{"compound": "ZrO₂(1̄11) (monoclinic, hydroxylated, bridging OH at 4.5 nm⁻²)", "system": "surface Zr atom (bonded to 6 O, and to N of the adsorbate; 1.6 Å below the adsorbate-free surface's top heavy atom) beside intact adsorbed SiH2(NHtBu)2, at a coverage of 0.75/nm²", "method": "r2SCAN ΔSCF on r2SCAN+rVV10 geometries", "remark": "its lab check passed, but had no case like this; a bond of the surface opens; less sure for a transition metal in a compound", "Zr 3d5/2 chemical shift referenced to the substrate's own Zr 3d5/2 line [eV]": -0.19, "Zr 3d5/2 initial-state shift vs. the substrate line [eV]": -0.23, "final-state contribution to the Zr 3d5/2 core-level shift relative to the substrate peak [eV]": 0.04}